BEEF-vdW, on RPBE's structures gives a NiIr₂(110) slab [Immm, orthorhombic] an energy of adsorption Ead of oxygen at the BEEF-vdW level of 0.57 eV, a ΔE_CO* (BEEF-vdW) of -1.91 eV and a BEEF-vdW adsorption energy difference E_ads(O) − E_ads(CO) of 2.47 eV.

r2SCAN gives Zn2Si2AsP3 [C2] an incompressibility of 89 GPa.

r²SCAN+rVV10 gives Cu4TeS3 [Pmn21] an incompressibility of 84 GPa.

r2SCAN predicts that La₂O₂(O₂) [C2/m, monoclinic] has a net magnetic moment μ of 0.0 μB per atom.

r²SCAN+rVV10 predicts that a Sn₁₅CH₆₄(001) slab [P1, triclinic] has a surface energy of 0.1 J/m².

r²SCAN with spin-orbit coupling gives Al2BiSb [I-42d] a r2SCAN k-linear spin-splitting coefficient at the CBM of 0.00 eV Å, a Rashba-like share of the spin pattern at the bottom of the conduction band (r2SCAN meta-GGA) of 0.00 % and a valley splitting energy at the top of the valence band with the r2SCAN meta-GGA of 0.000 meV.

r2SCAN predicts that the (031) surface of ZrMoMn [Imma] has a surface energy of 2.3 J/m².

r²SCAN+rVV10 predicts that a LiHoS₂(0001) slab [R3̄m, rhombohedral] has a surface energy of 0.5 J/m².

HSE06, as a correction to r²SCAN+rVV10 gives the (010) face of liberite (Li₂BeSiO₄) an ionization energy I from DFT-HSE06 of 7.90 eV and a hybrid-functional (HSE06) electron affinity at the most stable facet of -0.18 eV.

DD-RSH-CAM with spin-orbit coupling predicts that Nb2Se9 [P-1] has a calculated Eg^dir − Eg (DD-RSH-CAM) of 0.05 eV.

PBEsol gives the (211) surface of Nb3Ge2 [P4/mbm] a surface energy of 1.9 J/m².

r2SCAN gives ZrMn2 [P63/mmc] an average volume per atom of 17 Å³ per atom.

r²SCAN+U gives SrCr₁₀O₁₅ [Cmce, orthorhombic] a net magnetic moment μ of 0.0 μB per atom.

HSE06 gives Ba₃Sb₂O [Pbam, orthorhombic] a calculated bandgap energy of 0.9 eV.

r2SCAN predicts that SrBePF [P4/nmm] has a net magnetic moment μ of 0.0 μB per atom.

the study of a defect in HSE06 (with r²SCAN's lattice and size correction) gives a Ni interstitial defect in gamma-Y₂Si₂O₇ a HSE06 donor ionization energy of 2.24 eV, a HSE06 acceptor ionisation energy of the defect, measured from the top of the valence band of 5.91 eV and a deepest defect energy level above the VBM or below the CBM, whichever is closer (DFT-HSE06) of 2.89 eV.